First-principles data

formula, system, functional, remark, result
"2H-WS2:I (P63/mmc, [I] = 3.7×10²⁰ cm⁻³, 1% of S sites)", "bulk layered structure, periodically repeated neutral impurities, r2SCAN+rVV10 lattice of the pure host, spin-orbit coupling not included", TASK on r²SCAN+rVV10 geometries, not checked against measurements; its carriers are neither clearly free nor bound, theoretical mean energy of the majority-spin impurity band in the gap (above the valence band edge) 1.29 eV; theoretical bottom of the majority-spin impurity band in the gap (above the valence band edge) 1.20 eV; theoretical top of the majority-spin impurity band in the gap (above the valence band edge) 1.34 eV; filling of the majority-spin impurity band in the gap 46 %; share on I of the majority-spin impurity band in the gap 10 %; share on I's neighbors of the majority-spin impurity band in the gap 45 %
"Zr-doped GaAs (F-43m, 6.25% of Ga sites substituted, 1.4×10²¹ cm⁻³)", "regularly spaced neutral dopants, constrained to the pristine r2SCAN cell, no SO coupling", TASK on r²SCAN geometries, not checked against measurements, theoretical mean energy of the majority-spin impurity band in the gap (above the valence band edge) 1.51 eV; theoretical bottom of the majority-spin impurity band in the gap (above the valence band edge) 1.30 eV; theoretical top of the majority-spin impurity band in the gap (above the valence band edge) 1.65 eV; filling of the majority-spin impurity band in the gap 50 %; share on Zr of the majority-spin impurity band in the gap 70 %; share on Zr's neighbors of the majority-spin impurity band in the gap 4 %
rutile GeO2 (P42/mnm) with a 4.17% Nb fraction on the Ge sublattice (1.5×10²¹ cm⁻³), "regularly spaced neutral dopants, constrained to the pristine r2SCAN cell, no SO coupling", r²SCAN, not checked against measurements, theoretical mean energy of the majority-spin impurity band in the gap (above the valence band edge) 2.41 eV; theoretical bottom of the majority-spin impurity band in the gap (above the valence band edge) 2.39 eV; theoretical top of the majority-spin impurity band in the gap (above the valence band edge) 2.42 eV; filling of the majority-spin impurity band in the gap 100 %; share on Nb of the majority-spin impurity band in the gap 79 %; share on Nb's neighbors of the majority-spin impurity band in the gap 4 %
F-43m BP containing 6.7×10²⁰ cm⁻³ of O_P defects (1.56% of P sites), "neutral dopants in a periodic supercell, lattice constants fixed at the undoped r2SCAN values, 3m site symmetry, without SOC", LAK on r²SCAN geometries, not checked against measurements, theoretical mean energy of the majority-spin impurity band in the gap (above the valence band edge) 0.70 eV; theoretical bottom of the majority-spin impurity band in the gap (above the valence band edge) 0.55 eV; theoretical top of the majority-spin impurity band in the gap (above the valence band edge) 0.75 eV; filling of the majority-spin impurity band in the gap 100 %; share on O of the majority-spin impurity band in the gap 6 %; share on O's neighbors of the majority-spin impurity band in the gap 43 %
F-43m InP containing 6.1×10²⁰ cm⁻³ of Pb_In defects (3.12% of In sites), "ordered doping with neutral centers, lattice parameters constrained to undoped r2SCAN+rVV10 values, excluding spin-orbit coupling", r²SCAN, not checked against measurements; its carriers are neither clearly free nor bound, theoretical mean energy of the majority-spin impurity band in the gap (above the valence band edge) 1.03 eV; theoretical bottom of the majority-spin impurity band in the gap (above the valence band edge) 0.62 eV; theoretical top of the majority-spin impurity band in the gap (above the valence band edge) 1.10 eV; filling of the majority-spin impurity band in the gap 96 %; share on Pb of the majority-spin impurity band in the gap 26 %; share on Pb's neighbors of the majority-spin impurity band in the gap 48 %
2H-WSe2 (P63/mmc) with Re on 12.5% of the W sites (2.0×10²¹ cm⁻³), "bulk layered crystal, periodic array of neutral dopants, at the undoped r2SCAN+rVV10 lattice, site symmetry mm2, no spin-orbit coupling", LAK on r²SCAN+rVV10 geometries, "not checked against measurements; another form is close in energy, and other methods may prefer it; its carriers are neither clearly free nor bound", theoretical mean energy of the majority-spin impurity band in the gap (above the valence band edge) 0.71 eV; theoretical bottom of the majority-spin impurity band in the gap (above the valence band edge) 0.35 eV; theoretical top of the majority-spin impurity band in the gap (above the valence band edge) 1.03 eV; filling of the majority-spin impurity band in the gap 95 %; share on Re of the majority-spin impurity band in the gap 31 %; share on Re's neighbors of the majority-spin impurity band in the gap 18 %
F-43m SiGe containing 7.3×10²⁰ cm⁻³ of Cd_Si defects (3.12% of Si sites), "non-SOC calculation, ordered alloy host at its undoped r2SCAN lattice constants, periodic neutral impurity array", TASK on r²SCAN geometries, not checked against measurements; its carriers are neither clearly free nor bound; the valence band edge is ill-defined, theoretical mean energy of the majority-spin impurity band in the gap (above the valence band edge) 0.10 eV; theoretical bottom of the majority-spin impurity band in the gap (above the valence band edge) -0.09 eV; theoretical top of the majority-spin impurity band in the gap (above the valence band edge) 0.37 eV; filling of the majority-spin impurity band in the gap 36 %; share on Cd of the majority-spin impurity band in the gap 11 %; share on Cd's neighbors of the majority-spin impurity band in the gap 29 %
"zinc-blende SiC (3C, F-43m) containing 7.6×10²⁰ Tl atoms/cm³ in place of 1.56% of the Si atoms", "regularly spaced neutral dopants, constrained to the pristine r2SCAN cell, no SO coupling", r²SCAN, not checked against measurements; its carriers are neither clearly free nor bound; the valence band edge is ill-defined, theoretical mean energy of the majority-spin impurity band in the gap (above the valence band edge) 0.09 eV; theoretical bottom of the majority-spin impurity band in the gap (above the valence band edge) -0.05 eV; theoretical top of the majority-spin impurity band in the gap (above the valence band edge) 0.19 eV; filling of the majority-spin impurity band in the gap 99 %; share on Tl of the majority-spin impurity band in the gap 11 %; share on Tl's neighbors of the majority-spin impurity band in the gap 27 %
α-Ga2O3 (R-3c) with Mo on 3.12% of the Ga sites (1.3×10²¹ cm⁻³), "periodic array of neutral dopants, at the undoped r2SCAN lattice, no spin-orbit coupling", HSE06 on r²SCAN geometries, not checked against measurements, theoretical mean energy of the majority-spin impurity band in the gap (above the valence band edge) 2.76 eV; theoretical bottom of the majority-spin impurity band in the gap (above the valence band edge) 2.70 eV; theoretical top of the majority-spin impurity band in the gap (above the valence band edge) 2.85 eV; filling of the majority-spin impurity band in the gap 100 %; share on Mo of the majority-spin impurity band in the gap 78 %; share on Mo's neighbors of the majority-spin impurity band in the gap 14 %